Simulation summary

formula & symmetry & functional & maximum local magnetic moment [μ_B] & magnetization [T] & magnitude of the spin polarization at the Fermi level [%] & FM stabilisation energy against the most favourable competing order [meV per magnetic atom] \\
\hline
Fe4C & Cmmm & r2SCAN meta-GGA & 2.56 & 2.16 & 19 & 240 \\